Simulation summary

Calculations on Ga3Al2SbAs4 [R3m, #160] with DFT-LDA (remark: doubtful: it includes the strain energy of another functional's geometry) yield an energy of formation of -0.33 eV/atom.

In the lab, GeSb2Te4 (phase not stated) shows a formation enthalpy of -92 kJ/mol. Calculations on GeSb2Te4 [R3m, #160] with WC (remark: doubtful: it includes the strain energy of another functional's geometry) yield an energy of formation of -0.10 eV/atom.

With DFT (PBEsol), we obtain for NbTi3O8 [P2/m] an energy of formation of -3.08 eV/atom.

With MACE-MPA-0 (machine-learned potential), we obtain for MnPtAgAl [F-43m, #216] an energy of formation of -0.38 eV/atom.

Calculations on InGaSe2 [P-6m2] with MACE-MPA-0+D3(BJ) (machine-learned potential) yield an energy of formation of -0.53 eV/atom.

With DFT (PBEsol), we obtain for LiCu3O2 [R-3m] an energy of formation of -0.76 eV/atom.

With PET-MAD-S 1.6 (machine-learned potential), we obtain for Hf2TaNbC4 [Imma, #74] (Imma ordering, 46% unlike pairs) an energy of formation of -0.95 eV/atom.

With MS2, we obtain for SrPt2BiP [I4mm, #107] (remark: doubtful: it includes the strain energy of another functional's geometry) an energy of formation of -0.53 eV/atom.

With PBE+U, we obtain for Eu4PrGeSi2 [I4/mcm] an energy of formation of -0.49 eV/atom.

With DFT (r2SCAN), we obtain for GeZr2O6 [Immm] an energy of formation of -2.74 eV/atom.

With DFT (PBEsol), we obtain for RuIr2Si6 [I4/mmm, #139] an energy of formation of -0.45 eV/atom.

With DFT (PBE), we obtain for CoNi2Cu [P2/m] (remark: doubtful: it includes the strain energy of another functional's geometry) an energy of formation of 0.10 eV/atom.

Calculations on MnFe2Ni3 [C2/m] with BLYP (remark: doubtful: it includes the strain energy of another functional's geometry) yield an energy of formation of 0.01 eV/atom.

With rVV10, we obtain for Ir2N [P63/mmc, #194] (remark: doubtful: it includes the strain energy of another functional's geometry) an energy of formation of 0.95 eV/atom.

Calculations on In7P6As [R3m, #160] with DFT (PBEsol) yield an energy of formation of -0.20 eV/atom.

With DFT (PBE), we obtain for Ta5Nb5Ge6 [Cm, #8] (remark: doubtful: it includes the strain energy of another functional's geometry) an energy of formation of -0.39 eV/atom.

Calculations on Ba2CuTe3 [P-6, #174] with DFT (PBE) yield an energy of formation of -0.85 eV/atom.

Calculations on BaCaTi2O6 [Cmcm] with DFT (PBE) yield an energy of formation of -3.10 eV/atom.

Calculations on ScGeSbTe4 [I-4m2, #119] with DFT (PBEsol) yield an energy of formation of -0.35 eV/atom.

With SevenNet-0 (machine-learned potential), we obtain for Na2MnZnBi2 [P-4m2, #115] an energy of formation of -0.13 eV/atom.

Calculations on In8N7Sb [Cm, #8] with DFT (PBE) yield an energy of formation of 0.25 eV/atom.

With PBE+D3(BJ), we obtain for Au2GaAl3 [Pmmm, #47] an energy of formation of -0.07 eV/atom.

With DFT (PBE), we obtain for PtPd2NiSi4 [Pm] an energy of formation of -0.53 eV/atom.

Calculations on CaLa2VO6 [R-3, #148] with PBE+U yield an energy of formation of -3.39 eV/atom.

In the lab, WN (phase not stated) shows a formation enthalpy of -24 kJ/mol. With DFT (PBE), we obtain for WN [Fm-3m, #225] (remark: doubtful: it includes the strain energy of another functional's geometry) an energy of formation of 0.31 eV/atom.

With rVV10, we obtain for A15 Ti3Hg [Pm-3n] an energy of formation of -0.05 eV/atom.

Calculations on In3GaP4 [Pm, #6] with DFT-LDA yield an energy of formation of -0.25 eV/atom.

Calculations on SnCO4 [C2, #5] with PW91 (remark: doubtful: it includes the strain energy of another functional's geometry) yield an energy of formation of -1.23 eV/atom.

Calculations on Sn3Ge5Si4 [P3m1] with DFT (PBEsol) yield an energy of formation of 0.11 eV/atom.

Calculations on Ti5SnN6 [C2/m] with DFT-LDA (remark: doubtful: it includes the strain energy of another functional's geometry) yield an energy of formation of -1.82 eV/atom.

With DFT (r2SCAN), we obtain for HfZrTiN3 [P-3m1, #164] (P-3m1 ordering, 33% unlike pairs) (remark: doubtful: it includes the strain energy of another functional's geometry) an energy of formation of -1.96 eV/atom.

Calculations on cubic PbZrO3 [Pm-3m] (started as Pmmm) with MACE-MPA-0 (machine-learned potential) yield an energy of formation of -2.54 eV/atom.